Computed values

| Formula | Symmetry | Case | Theory | Calculated energy gap [eV] |
|---|---|---|---|---|
| ScPd$_{6}$Te (scandium palladium telluride) | P4/mmm, tetragonal | - | r²SCAN+SOC | 0.0 |
| Cs$_{2}$AuRhF$_{6}$ (cesium gold rhodium fluoride) | Fm$\bar{3}$m, cubic | lattice parameters set to Cs$_{2}$AgRhF$_{6}$ values | DFT-PBEsol | 0.5 |